Calculated properties

Within SevenNet-0 (machine-learned potential), LaTlSSe in No. 160 is found to have a formation energy from the elements of -1.5 eV atom⁻¹.

Within hybrid DFT (HSE06), Nb2MoZn (110) in No. 123 (11.5 Å thick) is found to have a DOS near E_F (about ±0.2 eV) of 0.582 states/eV per atom.

LaFeSi2 (001) in No. 63 (10.0 Å thick) was studied in DFT-PBEsol, where its surface energy γ equals 1.7 J/m^2.

LiAlS2 in R3m was studied in SevenNet-l3i5 (machine-learned potential), where its volume equals 18 Å3/atom.

An aluminum atom occupying a carbon lattice site in CdCN2 (cadmium carbodiimide) in No. 166 (on 1 of 16 sublattice sites) was studied in DFT (r2SCAN), where its lattice parameter a equals 3.548 Å, its c equals 14.76 Å, its mean distance between the dopant and its 2 nearest neighbours equals 1.711 Å and its change in average atomic volume equals 1.458 %.

Within DFT (r2SCAN), Rb2NaErF6 in No. 225 is found to have a maximum local spin moment of 2.917 μ_B.

Within r2SCAN+D3(BJ), a two-dimensional crystal of Nb3S4 in No. 164 (1-layer) is found to have an energy of cleavage of 0.5 J/m^2.

MgPd2Ag6 in No. 12 was studied in PET-MAD-S 1.6 (machine-learned potential), where its formation energy from the elements equals -0.2 eV atom⁻¹.

MoAl2 in No. 63 was studied in r2SCAN+D3(BJ), where its DOS near E_F (about ±0.2 eV) equals 0.268 states/eV per atom.

Within PET-OMAD-S (machine-learned potential), a cadmium atom occupying an indium lattice site (site 4 of 4) in Ca2LaIn9 in No. 123 (on 1 of 18 sublattice sites) is found to have an energy of substitution of 0.2 eV.

Within DFT (r2SCAN), Sb substituting for W in NiWO4 in P2/c (12.5% Sb) (remark: not the ground state) is found to have a total magnetic moment per cell of 17 μ_B and a maximum local spin moment of 1.749 μ_B.

Within hybrid DFT (HSE06), Nb9Te17Se in No. 8 is found to have a DOS near E_F (about ±0.4 eV) of 0.344 states/eV per atom.

A cobalt atom occupying a silver lattice site in AgNCO in No. 11 (on 1 of 8 sublattice sites) was studied in r2SCAN+D3(BJ), where its total magnetic moment per cell equals 2 μ_B and its maximum local spin moment equals 1.815 μ_B.

Within HSEsol, Ga2Al3O8 (110) in No. 12 (14.5 Å thick) is found to have a computed band-gap energy of 0.0 eV.

Within hybrid DFT (HSE06), YScSe2 (11-20) in No. 160 (9.6 Å thick) (remark: doubtful: it includes the strain energy of another functional's geometry) is found to have a surface energy γ of 1.0 J/m^2.

Within HSEsol, MgMnP (100) in No. 129 (7.4 Å thick) is found to have a computed band-gap energy of 0.0 eV.